First-principles data

crystal, case, theory, remark, "core-level Rh 3d5/2 binding energy (from the Fermi level, calibrated to one measured line) [eV]", core-level Rh 3d5/2 binding-energy shift (relative to the substrate's own line) [eV]
clean Rh(111), "surface Rh atom (bonded to 9 Rh, and to C and Al of the adsorbate; 0.2 Å above the adsorbate-free surface's top heavy atom) beside intact adsorbed AlMe2Cl, adsorption density 1.01 nm⁻²", RPBE ΔSCF on r2SCAN+rVV10 geometries, "its lab check passed, but had no case like this; partly dissociated, with a bond stretched by over 18%; at best metastable, as a reacted form is lower", 307.17, -0.05